Formula & Symmetry & Case & Theory & Remark & ΔE_sub [eV] \\
\hline
AlAs3In2 & C222_1 & Ge substituting for As (Ge_{As}) (next to 2 Al and 2 In), 1-in-12 replacement & DFT (r2SCAN) & - & 1.76 \\
La3STe2 & P-3m1 & P substituting for Te (P_{Te}), 1-in-8 replacement & DFT (PBEsol) & - & -0.16 \\
Mo3VSeTe7 & P3m1 & I substituting for Te (site 6 of 7), 1 in 21 & DFT (LDA) & doubtful: it includes the strain energy of another functional's geometry & -0.66 \\
potassium silver carbonate & Ibca & F substituting for O (F_{O}) (4-fold site), 1-in-12 replacement & hybrid DFT (HSE06) & - & 0.96 \\
Cd6HgSe3Te4 & Imm2 & Sb substituting for Te (Sb_{Te}) (site 1 of 4), 1-in-8 replacement & MACE-MPA-0 (machine-learned potential) & - & 1.18 \\
5H-AlCaSi & - & Zr substituting for Ca (Zr_{Ca}) (site 3 of 3), 1-in-15 replacement & DFT (LDA) & doubtful: it includes the strain energy of another functional's geometry & 0.17 \\
MoN & P63/mmc & Ta substituting for Mo (site 2 of 2), 1 in 16 & hybrid DFT (HSE06) & - & -2.13 \\
W3CoB3 & Cmcm & Mo substituting for W (15-fold site), 1 in 18 & r2SCAN+SOC & - & -0.22 \\
CaCuSn & Pnma & In substituting for Sn, 1 in 8 & DFT (PBEsol) & - & 0.51 \\
Ni2Si2Zr & I4/mmm & Ir substituting for Ni (Ir_{Ni}), 1-in-10 replacement & DFT (PBEsol) & - & 0.00 \\
BiInMg2 & P4/mmm & Sb substituting for Bi (Sb_{Bi}), 1-in-8 replacement & WC & doubtful: it includes the strain energy of another functional's geometry & -0.13 \\
AuIn2 & Fm-3m & Y substituting for In, 1 in 16 & DFT (r2SCAN) & doubtful & -1.09 \\
Cd3Hg4S8Zn & Pm & Ag substituting for Cd (Ag_{Cd}) (site 3 of 3), 1-in-6 replacement & SevenNet-l3i5 (machine-learned potential) & - & 1.35 \\
Y2ScIn3Se6 & C2/m & Tl substituting for In (site 2 of 2), 1 in 12 & MS1 & doubtful: it includes the strain energy of another functional's geometry & -0.43 \\
AtCa2Sb & R-3m & S substituting for At (S_{At}), 1-in-7 replacement & r2SCAN+rVV10 & doubtful: it includes the strain energy of another functional's geometry & 0.15 \\
GaPO2S2 & P1 & As substituting for P, 1 in 6 & hybrid DFT (HSE06) & - & 2.41 \\
1T-PtSe2 & P-3m1 & Cd substituting for Pt, 1 in 9 & SevenNet-l3i5 (machine-learned potential) & doubtful: it includes the strain energy of another functional's geometry & 0.66 \\
zirconium disilicide & C2/c & W substituting for Zr (W_{Zr}), 1-in-10 replacement & optB88-vdW & doubtful: it includes the strain energy of another functional's geometry & 2.91 \\
Co12Mo2TiW & P-6m2 & Pb substituting for Mo (Pb_{Mo}), 1-in-6 replacement & PET-MAD-S 1.6 (machine-learned potential) & - & 2.39 \\
Al4AsIn3P6 & Cm & B substituting for Al (B_{Al}) (site 3 of 4), 1-in-12 replacement & DFT (r2SCAN) & - & 2.25 \\
A15 trimolybdenum silicide & - & Pd substituting for Si (Pd_{Si}), 1-in-8 replacement & BLYP & doubtful: it includes the strain energy of another functional's geometry & 0.81 \\
AsCdSbSr2 & Cmc2_1 & Se substituting for Sb (Se_{Sb}), 1-in-6 replacement & PET-OMAD-S (machine-learned potential) & - & -1.21 \\
AlAsIn3Sb3 & P3m1 & Sn substituting for Al (Sn_{Al}), 1-in-4 replacement & hybrid DFT (HSE06) & - & 0.73 \\
S4Se2SnW2 & P1 & As substituting for S (As_{S}) (site 4 of 4), 1-in-16 replacement & N12 & doubtful: it includes the strain energy of another functional's geometry & 1.19 \\
CoGeMn2 & F-43m & Pd substituting for Ge (Pd_{Ge}), 1-in-8 replacement & SevenNet-0 (machine-learned potential) & - & 0.97 \\
In2TaTi3 & P4/mmm & Nb substituting for Ta (Nb_{Ta}), 1-in-4 replacement & r2SCAN+SOC & doubtful: it includes the strain energy of another functional's geometry & -0.09 \\
scandium thiophosphate & - & Sn substituting for Sc (Sn_{Sc}) in a sheet, 1-in-6 replacement & DFT (r2SCAN) & - & 4.97 \\
Sb3SiTi2 & P-4m2 & Cd substituting for Sb (Cd_{Sb}) (9-fold site), 1-in-12 replacement & PET-OMat-S (machine-learned potential) & - & 0.97 \\
NbO6Pb2Ti & P4/mmm & Hf substituting for Ti (Hf_{Ti}), 1-in-4 replacement & hybrid DFT (HSE06) & - & -0.58 \\
Zr3CuAl3Si2 & P31m & Zn substituting for Al, 1 in 9 & DFT (r2SCAN) & - & 0.40 \\
InSnI3 & Cmcm & S substituting for I (site 2 of 2), 1 in 18 & BEEF-vdW & doubtful: it includes the strain energy of another functional's geometry & 1.10 \\
Fr2MnCl4 & I4/mmm & Se substituting for Cl (next to 2 Mn), 1 in 16 & GAM & doubtful: it includes the strain energy of another functional's geometry & 3.71 \\